DFT results

Crystal	Space group	System	Theory	Remark	Result	measured
Mn(0001)	P6_3/mmc	t_film = 4.0 Å	r²SCAN	-	calculated band gap 0.00 eV	bulk Mn (phase not stated): band gap 0 eV (a metal, no gap)
Ag2GeTe3	Imm2	-	HSE	-	density of states within about 0.2 eV of the Fermi level 0.119 states/eV per atom	-
Si3CSn2	Cm	(010) surface, 7.7 Å film	MS1	-	work function 4.61 eV	-
CuPd3Ba8	R-3m	Pt(Pd), 1 out of 6	SOGGA	-	density of states within about 0.4 eV of the Fermi level 0.757 states/eV per atom	-
RbCsTeF6	P3	V(F) (q = 0) (4-fold site), simulation box of 27 atoms	DFT-LDA	-	net spin moment of the cell 1 μB; largest spin moment on one atom 0.584 μB	-
Pb4CaS5	Immm	-	LAK	-	mean electron effective mass 0.32 electron masses	-
2H-SnS2	P-3m1	Li substituting for Sn, 25% Li	HSE	-	calculated widest gap near the Fermi level 1.056 eV; calculated gap between filled and empty levels 0.000 eV	SnS2 (P-3m1): band gap 2.21 eV (single crystal, grown by chemical vapor transport)
Pt3Ag4	R3	neutral Pt-on-Ag antisite (site 1 of 2), 28-atom cell, Ag-rich	r²SCAN	-	formation energy 0.00 eV	-
Bi5AuCa8	I-4	-	MACE-MPA-0+D3(BJ) (machine-learned potential)	-	elastic constant C44 9.51 GPa; Poisson's ratio (Hill average) 0.325	-
Y6LaSbO12	R-3	-	r²SCAN	-	mean electron effective mass 1.35 electron masses	-
Zr4GaSb	P4/mcc	Zn substituting for Ga, 1 in 4	GGA-PBEsol	-	density of states within about 0.4 eV of the Fermi level 0.730 states/eV per atom	-
PbBiO2F	P21/m	neutral O vacancy (next to 3 Bi and 1 Pb), 30-atom cell, from the pure elements	r2SCAN+rVV10	-	formation energy 3.92 eV	-
Al2In3As4Sb	C2	Mg(Al) (next to 4 As), 1 out of 6	r2SCAN+SOC	doubtful: it includes the strain energy of another functional's geometry	substitution energy 0.28 eV	-
Pt4V(110)	I4/m	t_film = 4.3 Å	r2SCAN+SOC	-	work function 5.41 eV	-
Ga2AgNaS4	I-4	V(Ga) (q = 0) (site 1 of 2), simulation box of 32 atoms	MGGAC	-	calculated widest gap near the Fermi level 2.258 eV; calculated gap between filled and empty levels 0.066 eV	-
Bi2CdK2Rb2	R-3m	Hg(Cd), 1 out of 4	B3LYP	-	calculated widest gap near the Fermi level 1.313 eV; calculated gap between filled and empty levels 1.313 eV	-